TaVO5 [Pnma, #62] / hybrid DFT (HSE06) / calculated band gap: 3.56 eV
C18H4N2O4 [P21/c] / r2SCAN+rVV10 / energy above hull: 354 meV/atom / cohesive energy: 6.08 eV/atom / density: 1.61 g/cm³
Nd3Ir [Pnma, #62] / DFT (r2SCAN) / density: 8.68 g/cm³
BaCa2Au3 [Cmmm] / DFT (r2SCAN) / states at the Fermi level per eV per atom of its element (Ba 5d): 0.89 / states at the Fermi level per eV per atom of its element (Ca 3d): 0.57 / states at the Fermi level per eV per atom of its element (Au 5d): 0.050
Ni3Co3S8 [R-3m] / DFT (r2SCAN) / volume: 14.5 Å³ per atom
SrGe3Se4 [Pm, #6] / r2SCAN+rVV10 shifted to the HSE06 gap / refractive index at long wavelengths: 3.49 / electronic permittivity: 12.2 / refractive index at 589 nm: 4.09 / birefringence at long wavelengths: 0.495 / birefringence at 589 nm: 0.961 / onset of direct absorption at 1 per μm: 0.94 eV
Ba2Ag3In5 [Ibam, #72] / DFT (r2SCAN) / states at the Fermi level per eV per atom of its element (Ba 5d): 0.64 / states at the Fermi level per eV per atom of its element (Ag 4d): 0.061 / states at the Fermi level per eV per atom of its element (In 5s): 0.055 / states at the Fermi level per eV per atom of its element (In 5p): 0.57
AgZr(BO3)2 [C2/c] / DFT (r2SCAN) / field gradient Vzz (Ag): 6.59 ×10²¹ V/m² / field gradient's asymmetry (Ag): 0.02 / field gradient Vzz (Zr): 10.9 ×10²¹ V/m² / field gradient's asymmetry (Zr): 0.17 / quadrupole coupling size (Zr): 46.4 MHz / highest NQR line (Zr): 13.8 MHz
Ag2BAsS4 [Pmn21, #31] / DFT (r2SCAN) / electrons per atom (filled shells, S 3p): 4.5 / band centre from the valence band top (filled shells, S 3p): -3.52 eV
Rb2CaPbF6 [Fm-3m, #225] / DFT (r2SCAN) / mean Bader basin volume (Rb): 28.6 Å³ / mean Bader basin volume (Ca): 11.2 Å³ / mean Bader basin volume (Pb): 20.7 Å³ / mean Bader basin volume (F): 18.1 Å³
MgSbO2Br [P21/m, #11] / r2SCAN+rVV10 / electron mass (along b): 0.67 m_e / electron mass (at 8° from [10−1]): 1.1 m_e / electron mass (at 19° from [101]): 6.3 m_e
FeZrBr7 [Pc, #7] / r2SCAN+U+rVV10 / electron effective mass: 33.00 electron masses
C20H36Sn2 [P-1] / r2SCAN+rVV10 / electron effective mass: 0.82 electron masses
ScZrZn2Ga2 [P-3m1, #164] / DFT (r2SCAN) (remark: metallic, and in good metals electrons carry most of the heat) / bulk over shear modulus: 1.31 / longitudinal sound speed: 5.68 km/s / transverse sound speed: 3.49 km/s / mean sound speed: 3.85 km/s / Debye temperature: 445 K / minimum lattice thermal conductivity: 1.1 W/(m K)
La6Al7 [R-3m, #166] / DFT (r2SCAN) / electrons per atom (filled shells, La 5d): 2.4 / band centre from the Fermi level (filled shells, La 5d): -1.55 eV / electrons per atom (filled shells, La 4f): 0.1 / band centre from the Fermi level (filled shells, La 4f): -1.03 eV / electrons per atom (filled shells, Al 3p): 2.0 / band centre from the Fermi level (filled shells, Al 3p): -2.50 eV
Mg2Rh [P-62m, #189] / DFT (r2SCAN) / unscreened plasma energy of free electrons: 5.32 eV / least unscreened plasma energy over polarisations: 4.42 eV / lowest plasmon: 12.82 eV / plasmonic quality −ε1/ε2 at 633 nm: 0.21 / sunlight absorbed by an opaque piece: 39 % / daylight through a 10 nm film: 27 %